compound & space group & case & functional & result \\
\hline
CrAlF6 & P4/mmm & P4/mmm site ordering, fraction of unlike pairs = 33% & DFT (LDA) & largest single-site spin moment (m_max) 2.654 μ_B \\
CuNbO3 & P21/c & - & DFT-PBEsol & energy at which optical absorption first reaches 10 per micrometre 1.531 eV; reflectance at 589 nm 36.32 %; RI at 589 nm 3.275; RI at 193 nm 1.910; imaginary refractive index (193 nm) 1.473 \\
Si5Ge6C & P3m1 & -1.5% axial strain in the [0001] direction & DFT-PBEsol & cell volume per atom 19.8 Å3/atom \\
NbW3S7Se & P3m1 & +1.5% biaxial strain in the (0001) plane & r2SCAN+D3(BJ) & electronic density of states near the Fermi level (within about 0.4 eV) 0.203 states/eV per atom \\